Calculated properties

PBEsol run on SrLu2S2H4 (space group I4/mmm), +0.5% uniaxial strain along [100] finished: energy difference ΔE with respect to the unstrained lattice = 0.159 meV per atom, axial stress under uniaxial loading (tensile positive) = 0.724 GPa
r2SCAN run on Cr2Co (space group Fd-3m, no. 227), -1.5% biaxial strain parallel to (111), zero out-of-plane strain finished: energy difference ΔE with respect to the unstrained lattice = 9.436 meV per atom, avg. in-plane stress (+ = tension) = -9.302 GPa
PET-OMat-S+D3(BJ) (machine-learned potential) run on Rb2PdH6 (space group Fm-3m, no. 225), uniaxially strained by +0.8% along [110] finished: energy difference ΔE with respect to the unstrained lattice = 0.063 meV per atom, axial stress under uniaxial loading (tensile positive) = 0.155 GPa
PET-MAD-S 1.6 (machine-learned potential) run on Na2NiZnO4 (space group P2/m), +1.2% uniaxial strain along [100] finished: energy difference ΔE with respect to the unstrained lattice = 0.833 meV per atom, axial stress under uniaxial loading (tensile positive) = 2.190 GPa
MACE-MPA-0 (machine-learned potential) run on PbNb2O6 (space group C2/m), +3% biaxial strain in the (001) plane finished: energy difference ΔE with respect to the unstrained lattice = 14.70 meV per atom, avg. in-plane stress (+ = tension) = 5.069 GPa
PBEsol run on Pb3Sn2S4Se (space group R3m), +1.6% biaxial strain in the (0001) plane finished: energy difference ΔE with respect to the unstrained lattice = 3.167 meV per atom, avg. in-plane stress (+ = tension) = 1.215 GPa
PBEsol run on wurtzite CdS (space group P6_3mc, no. 186), (11-20) in-plane biaxial strain of +1.5% finished: energy difference ΔE with respect to the unstrained lattice = 2.806 meV per atom, avg. in-plane stress (+ = tension) = 1.240 GPa
PET-OMAD-S (machine-learned potential) run on Ti4ZnInO2 (space group P-6m2, no. 187), +2.4% biaxial strain parallel to (10-10), zero out-of-plane strain finished: energy difference ΔE with respect to the unstrained lattice = 14.84 meV per atom, avg. in-plane stress (+ = tension) = 6.824 GPa